{"compound": "MgLa2ZrO6 (magnesium lanthanum zirconium oxide)", "space_group": "P21/c", "system": "(010) surface, film thickness 11.5 Å", "method": "HISS+SOC", "calculated band gap Eg [eV]": 5.33}
{"compound": "Ni2P2O7", "space_group": "C2/m", "system": "(110) surface, 5.0 Å film", "method": "PBEsol+DMFT", "remark": "not the ground state", "calculated band gap Eg [eV]": 5.79}
{"compound": "TiRhP (titanium rhodium phosphide)", "space_group": "P-62m", "system": "(10-10) surface, film thickness 21.5 Å", "method": "HSEsol", "calculated band gap Eg [eV]": 0.00}
{"compound": "Al2SiTe", "space_group": "I-42d", "system": "(110) surface, 18.9 Å film", "method": "DFT (r2SCAN)", "calculated band gap Eg [eV]": 0.85}